Calculated properties

[r²SCAN+U+rVV10] CuBeF4 (space group Pnma) (remark: the magnetic order is undecided): magnetic moment = 0.0 μB/atom
[r²SCAN+U] γ-Cu2V2O7 (remark: without LO-TO splitting): highest zone-center phonon = 975 cm-1